First-principles data

## a-InGaZnO₄ (cooling rate 3 K/ps), O atom (bonded to 1 In, 1 Ga and 2 Zn; 2.64 Å from the defect) at an O vacancy holding one H (charge -1; as H on metal; the missing O was bonded to 2 In and 1 Zn; nearest metals Zn at 1.4 Å, Ga at 1.5 Å, In at 2.4 Å, Zn at 2.9 Å and Zn at 3.5 Å)
HSE06 on r2SCAN geometries results
remark: such values missed their lab check; a learned potential made the glass; metals trap two of the electrons, and in HSE06 such forms are almost never as stable as charge +1
¹⁷O quadrupole coupling constant (C_Q): 2.52 MHz